Calculated properties

Compound & Space group & System & Theory & E_vac − EF [eV] \\
\hline
Hf₃C₂N & I4/mmm & (001)-oriented surface, 13.7 Å film & r2SCAN & 3.08 \\